{"compound": "Co2 Ga3", "space_group": "P-3m1, trigonal", "system": "Hg_Ga (11-fold site), 16.7% Hg doping", "method": "GGA-PBEsol", "density of states within about 0.4 eV of the Fermi level [states/eV per atom]": 0.859}
{"compound": "La2 Pd9 Zr1", "space_group": "P4/mmm, tetragonal", "system": "neutral Pd_i, periodic cell with 24 atoms", "method": "SG4", "density of states within about 0.4 eV of the Fermi level [states/eV per atom]": 0.241}
{"compound": "P3 Tc2", "space_group": "C2/m, monoclinic", "system": "neutral V_Tc (6-fold site), periodic cell with 30 atoms", "method": "HSEsol", "density of states within about 0.4 eV of the Fermi level [states/eV per atom]": 0.236}
{"compound": "Ge3 La1", "space_group": "R-3m, rhombohedral", "method": "SG4", "density of states within about 0.4 eV of the Fermi level [states/eV per atom]": 0.482}
{"compound": "ordered Ta0.5Nb0.5W1.75Mo0.25", "space_group": "P3m1, trigonal", "system": "Hf_Nb (14-fold site), 1 out of 6", "method": "GAM", "density of states within about 0.4 eV of the Fermi level [states/eV per atom]": 0.576}
{"compound": "L12 AuCu3", "space_group": "Pm-3m", "system": "Ta substituting for Cu, 1 in 24", "method": "r2SCAN+SOC", "density of states within about 0.4 eV of the Fermi level [states/eV per atom]": 0.367}
{"compound": "Mg1 Pd1 Zn1 Zr1", "space_group": "F-43m, cubic", "system": "neutral Zr_Mg, periodic cell with 32 atoms", "method": "vdW-DF", "remark": "doubtful: the average over energy may be far from the value at the Fermi level itself, and can even change the other way", "density of states within about 0.4 eV of the Fermi level [states/eV per atom]": 0.516}
{"compound": "Cu1 In1 Sn2", "space_group": "P4/mmm, tetragonal", "method": "GGA-PBEsol", "density of states within about 0.4 eV of the Fermi level [states/eV per atom]": 0.426}
{"compound": "Ga1 La2 Pt3 Si4", "space_group": "C222, orthorhombic", "system": "Ba_La, 1 out of 6", "method": "r2SCAN+D3(BJ)-ATM", "density of states within about 0.4 eV of the Fermi level [states/eV per atom]": 0.329}
{"compound": "Ir1 Si1 Sr1", "space_group": "P213, cubic", "system": "As_Si, 1 out of 8", "method": "HSE", "density of states within about 0.4 eV of the Fermi level [states/eV per atom]": 0.472}
{"compound": "C3 Hf4 O1", "space_group": "Cmmm, orthorhombic", "method": "GGA-PBEsol", "density of states within about 0.4 eV of the Fermi level [states/eV per atom]": 0.228}
{"compound": "Au4 In1 Sb2 Sn1", "space_group": "I4/mmm, tetragonal", "system": "Cd_Au (next to 2 In, 2 Sb and 2 Sn), 1 out of 16", "method": "HSE", "density of states within about 0.4 eV of the Fermi level [states/eV per atom]": 0.400}
{"compound": "Cu3 Zn1", "space_group": "Pm-3m, cubic", "method": "BEEF-vdW", "density of states within about 0.4 eV of the Fermi level [states/eV per atom]": 0.278}
{"compound": "Bi1 Cu3 Se4", "space_group": "I-42m, tetragonal", "method": "GAM", "density of states within about 0.4 eV of the Fermi level [states/eV per atom]": 0.586}
{"compound": "TaTi2C3", "space_group": "P-3m1", "system": "P substituting for C (next to 3 Ta and 3 Ti), 1 in 12", "method": "r²SCAN", "density of states within about 0.4 eV of the Fermi level [states/eV per atom]": 0.247}
{"compound": "Al2 N1 Ti6", "space_group": "P-3m1, trigonal", "method": "HSE", "density of states within about 0.4 eV of the Fermi level [states/eV per atom]": 0.627}
{"compound": "ordered Sn0.3Ge0.6Si0.1", "space_group": "Cm, monoclinic", "method": "DFT-LDA", "density of states within about 0.4 eV of the Fermi level [states/eV per atom]": 0.055}
{"compound": "Cu2 Mg1 Zn10", "space_group": "P-1, triclinic", "method": "r2SCAN+rVV10", "density of states within about 0.4 eV of the Fermi level [states/eV per atom]": 0.264}
{"compound": "Al9 Cu2 Ir1", "space_group": "P4/mmm, tetragonal", "method": "r2SCAN-L", "density of states within about 0.4 eV of the Fermi level [states/eV per atom]": 0.331}
{"compound": "Hf5 Ir6 Mg1", "space_group": "C2/m, monoclinic", "system": "Pt_Ir (next to 6 Hf, 4 Ir and 2 Mg), 1 out of 12", "method": "HSE", "density of states within about 0.4 eV of the Fermi level [states/eV per atom]": 0.401}
{"compound": "Sr2MgPd3Ge4", "space_group": "C222", "system": "La substituting for Sr, 1 in 6", "method": "EV93", "density of states within about 0.4 eV of the Fermi level [states/eV per atom]": 0.476}
{"compound": "Ru3 Sc2 Si3 Ti1", "space_group": "Cm, monoclinic", "method": "r²SCAN", "density of states within about 0.4 eV of the Fermi level [states/eV per atom]": 0.387}
{"compound": "L12 Ni3Ge", "space_group": "Pm-3m, cubic", "method": "LDA (VWN)", "density of states within about 0.4 eV of the Fermi level [states/eV per atom]": 0.694}
{"compound": "WSi", "space_group": "P4/nmm", "system": "As substituting for Si, 1 in 16", "method": "DFT-LDA", "density of states within about 0.4 eV of the Fermi level [states/eV per atom]": 0.298}